Task: estimate the PET-OMAD-S (machine-learned potential) result for trigonal Al2B6N5P3 (P3m1) (biaxially strained by -1.5% in the (0001) plane).
Answer: volume per atom 9.0 Å^3/atom

Q: What does DFT (r2SCAN) give for tetragonal YZn2Ga2 (I4/mmm) (under 3 GPa)?
A: The volume per atom is 17.4 Å^3/atom.